According to PBEsol, CrAu4 [C2/m] (+1.5% biaxial strain in the (001) plane) has a lattice constant a of 9.201 Å, a lattice constant b of 4.037 Å, a lattice constant c of 6.408 Å, a density of 16.76 g/cm³, a mean distance to the nearest neighbour of 2.827 Å and a shortest distance from Cr to its first shell of neighbours of 2.831 Å.
At the HSE06 level, TlCd2BO3BrCl [R3, no. 146] shows a density of 4.255 g/cm³, a mean distance to the nearest neighbour of 2.024 Å, a lattice constant a of 5.236 Å, a lattice constant c of 29.75 Å and a mean distance from the Tl site to its 6 nearest neighbours of 3.375 Å.
According to MACE-MPA-0 (machine-learned potential), Li2CaMg3Au6 [Cmmm] has a volume of 19 Å³/atom.
According to r2SCAN+D3(BJ), Zn2ZrO4 (zinc zirconium oxide) [Imma, no. 74] has a static dielectric constant of 18.